Simulation summary

Crystal, Symmetry, Case, Method, Result
Al8LaMg3, #143, "V_Al^0 (site 1 of 4), supercell of 36 atoms", PBEsol, DOS near E_F (about ±0.4 eV) 0.452 states/eV per atom
Ti4Cu2O, Fd-3m, "Co substituting for Cu, 1 in 8", PBEsol, DOS near E_F (about ±0.4 eV) 0.929 states/eV per atom; total spin magnetic moment of the cell 0.000 μB; largest local spin magnetic moment μ_spin 0.000 μB